Computed values

compound & system & theory & remark & result \\
\hline
slab model of the orthorhombic Pca21 ZrO2 (011) surface (free-standing, 10 cation layers) & polar axis c, bare, faces named by its polarization as cut & r2SCAN+rVV10 & not checked against measurements; the film left that phase as it relaxed, and what it became depends on the search & interplanar spacing of cation planes 1 and 2, indexed from the surface the polarization points toward 1.135 Å; interplanar spacing of cation planes 2 and 3, indexed from the surface the polarization points toward 2.503 Å; interplanar spacing of cation planes 3 and 4, indexed from the surface the polarization points toward 1.296 Å; interplanar spacing of cation planes 4 and 5, indexed from the surface the polarization points toward 2.373 Å; interplanar spacing of cation planes 5 and 6, indexed from the surface the polarization points toward 1.339 Å; interplanar spacing of cation planes 6 and 7, indexed from the surface the polarization points toward 2.372 Å \\
substrate-free Hf0.5Zr0.5O2 film 6 cation layers thick, cut parallel to the (110) plane of the tetragonal P42/nmc crystal & indexed on a 3.6 × 3.6 × 5.2 Å cell, Hf and Zr in alternate planes, with 2 H2O taken up on each face per 26 Å² cell & r2SCAN+rVV10 & not checked against measurements; it may have no barrier to the lower form; only metastable & cation-plane spacing d(1–2), numbered from the outermost plane, mean of top and bottom 2.531 Å; cation-plane spacing d(2–3), numbered from the outermost plane, mean of top and bottom 2.524 Å; cation-plane spacing d(3–4), numbered from the outermost plane, mean of top and bottom 2.534 Å \\
unsupported 4-cation-layer slab model of the rutile (P42/mnm) GeO2 (110) surface & 2×1 cell, with 2 × (O replaced by NH) on each face per 36 Å² cell & r2SCAN+rVV10 & not checked against measurements & cation-plane spacing d(1–2), numbered from the outermost plane, mean of top and bottom 3.115 Å; cation-plane spacing d(2–3), numbered from the outermost plane, mean of top and bottom 3.129 Å \\
a free-standing (211) film of 5 cation layers cut from antipolar orthorhombic (Pbca) HfO2 & indexed on a 10.0 × 5.2 × 5.0 Å cell, with 8 H2O taken up on each face per 89 Å² cell & r2SCAN+rVV10 & not checked against measurements & cation-plane spacing d(1–2), numbered from the outermost plane, mean of top and bottom 2.931 Å; cation-plane spacing d(2–3), numbered from the outermost plane, mean of top and bottom 2.934 Å \\
a free-standing (110) film of 8 cation layers cut from anatase (I41/amd) TiO2 & bare & r2SCAN+rVV10 & not checked against measurements & cation-plane spacing d(1–2), numbered from the outermost plane, mean of top and bottom 0.765 Å; cation-plane spacing d(2–3), numbered from the outermost plane, mean of top and bottom 1.707 Å; cation-plane spacing d(3–4), numbered from the outermost plane, mean of top and bottom 1.074 Å; cation-plane spacing d(4–5), numbered from the outermost plane, mean of top and bottom 1.582 Å \\
theta-Al2O3 (001) slab model (space group C2/m, 7 cation layers, no substrate) & indexed on a 11.8 × 2.9 × 5.6 Å cell, bare & r2SCAN+rVV10 & not checked against measurements & interlayer spacing between cation layers 1 and 2 (numbered from the surface with the higher vacuum level) 2.633 Å; interlayer spacing between cation layers 2 and 3 (numbered from the surface with the higher vacuum level) 2.891 Å; interlayer spacing between cation layers 3 and 4 (numbered from the surface with the higher vacuum level) 2.600 Å; interlayer spacing between cation layers 4 and 5 (numbered from the surface with the higher vacuum level) 2.834 Å; interlayer spacing between cation layers 5 and 6 (numbered from the surface with the higher vacuum level) 2.576 Å; interlayer spacing between cation layers 6 and 7 (numbered from the surface with the higher vacuum level) 2.836 Å \\